formula, space group, case, method, remark, result
diamond cubic Si, Fd-3m, "N(i)-O(i) pair, M_tot = 1 μ_B at q = 0, M_tot = 0 μ_B at q = -1", DD-r²SCAN, one charge is never the lowest (negative U), transition level above valence band (0/-1) 1.03 eV; transition level below conduction band (0/-1) 0.12 eV
anatase TiO2, I41/amd, "Co on Ti's site, net spin 3 μB at charge +2 and 2 μB at charge +1, in a metastable form at charge +2", r²SCAN, the same atoms are lower as another defect; the host itself traps this carrier about as well; this method missed its lab check, transition level above valence band (+2/+1) 0.08 eV; transition level below conduction band (+2/+1) 2.44 eV